Crystal & Case & Method & Remark & ¹⁷O quadrupolar coupling constant C_Q [MHz] \\
\hline
amorphous InGaZnO4 of low density (5.24 g/cm³) & O atom (bonded to 2 In and 1 Zn; 3.89 Å from the defect) at interstitial H (charge +1; as a hydroxyl; nearest metals Zn at 2.7 Å, Zn at 2.7 Å, Zn at 2.7 Å, Zn at 3.5 Å and In at 3.8 Å) & HSE06 on r2SCAN geometries & such values missed their lab check; a learned potential made the glass & 5.25 \\